Simulation summary

We ran DFT-r2SCAN on W substituting for Sc at the Σ3 (112)[1-10] symmetric tilt grain boundary in L12 Al3Sc (0.61 solute atoms per nm²) and found that its nearest-neighbour W–Al spacing (minimum) is 2.67 Å, its Bader partial charge on the W solute is -3.67 e and its extra boundary-normal displacement of the grains compared with the clean boundary (positive = expansion) is -0.05 Å.